First-principles data

HSE06 (relaxed in HSE06) predicts that interstitial H in amorphous InGaZnO4 (cooled at 270 K/ps) (168-atom sample no. 6, Fermi level at the conduction band minimum, against ½H2) (remark: a learned potential made the glass; the activation energy is too high, to judge by measurements) has a formation energy of the most stable site plus percolation barrier for migration, charge +1 of 0.16 eV.